formula & space group & case & functional & remark & result \\
\hline
Cd2HgS2Te & Imm2 & - & TPSS & doubtful: the gap is so narrow that the bands may be inverted & CBM effective mass 0.05 m0 \\
Ca-Cu-Pd-Zn compound CaCu$_2$Pd$_2$Zn$_2$ & Imm2, No. 44 & - & optB88-vdW & - & density of states N(E) averaged over approximately E$_F$ ± 0.4 eV 0.290 states/eV per atom \\
indium monobismuthide & P4/nmm, No. 129 & magnesium atom occupying an indium lattice site, on 1 of 16 sublattice sites & DFT-LDA & doubtful: it includes the strain energy of another functional's geometry & ΔE$_{sub}$ -0.30 eV \\
W$_7$Mo$_2$Nb$_{12}$Hf$_7$C$_{21}$ & P1, No. 1 & closely spaced dopants & DFT (PBEsol) & doubtful: the cells may differ in a second way, such as a distortion that only some of them made, so their differences needn't come from the stated change & E(pair) − E(isolated defects) 0.002 eV \\
ordered In$_{0.25}$Al$_{0.75}$Sb & I-42m, No. 121 & arsenic atom occupying an antimony lattice site, x_As = 25% & HSE06 hybrid DFT & - & theoretical largest energy gap near the Fermi level 1.470 eV; theoretical energy gap between occupied and unoccupied states 1.470 eV \\
Zn-Al compound ZnAl$_3$ & P4/mmm, No. 123 & (110)-oriented surface, slab thickness = 6.0 Å & HISS & - & work function Φ 4.61 eV \\
chalcopyrite silver indium disulfide & - & sodium atom occupying an indium lattice site, on 1 of 8 sublattice sites & vdW-DF & doubtful: it includes the strain energy of another functional's geometry & ΔE$_{sub}$ 0.97 eV \\
Mg$_6$Hg$_3$Se$_4$S$_2$Te$_3$ & Cm, No. 8 & - & PET-OMat-S (machine-learned potential) & - & G$_H$ 14.96 GPa; modulus of elasticity (Hill average) 39.98 GPa; highest Gamma-point phonon wavenumber of the calculated cell 291.9 cm^-1; mixing enthalpy with respect to P3m1 HgMg$_2$Se$_2$Te and P3m1 HgMg$_2$S$_2$Te 0.207 meV atom⁻¹; Poisson's ratio (Voigt–Reuss–Hill average) 0.336; aggregate compressional wave velocity V$_P$ 3.571 km/s \\
Zr$_5$Si$_3$ (zirconium silicide) & Fmmm, No. 69 & - & r2SCAN meta-GGA & - & density of states N(E) averaged over approximately E$_F$ ± 0.4 eV 0.889 states/eV per atom \\
Zr$_2$Ni$_2$Sb (zirconium nickel antimonide) & - & (100)-oriented slab, ~10 Å thick, indexed on the ordered crystal's axes, outermost Ni replaced by Cu & HSE06 hybrid DFT & - & density of states N(E) averaged over approximately E$_F$ ± 0.2 eV 0.418 states/eV per atom \\
Ca4Au5Si3 & Cm & Sb substituting for Si (site 3 of 3), 1 in 9 & OFR2 & doubtful: it includes the strain energy of another functional's geometry & ΔE$_{sub}$ -0.10 eV \\
PtPd$_3$Te$_8$ (platinum palladium telluride) & P-3m1, No. 164 & indium atom occupying a palladium lattice site (site 2 of 2), on 1 of 9 sublattice sites & DFT (PBEsol) & - & density of states N(E) averaged over approximately E$_F$ ± 0.4 eV 0.440 states/eV per atom \\
Y3PtIn3Sn2 & P-62m & (10-10) surface, 6.5 Å film & r2SCAN+D3(BJ)-ATM & - & γ$_{surf}$ 0.92 J/m^2 \\
Y-Cu-Ga compound Y$_5$Cu$_4$Ga & P4/mmm, No. 123 & - & r2SCAN meta-GGA & - & a 3.482 Å; lattice parameter c 17.47 Å \\
Pd4Sn & Fdd2 & - & SG4 & - & density of states N(E) averaged over approximately E$_F$ ± 0.4 eV 0.663 states/eV per atom \\
Ru-Pt-Ag compound Ru$_2$PtAg & Cm, No. 8 & neutral platinum-on-silver antisite defect, 36-atom simulation cell & r2SCAN meta-GGA & - & average outward breathing displacement of the defect's nearest neighbours -0.014 Å; greatest distance moved by any host atom 0.046 Å \\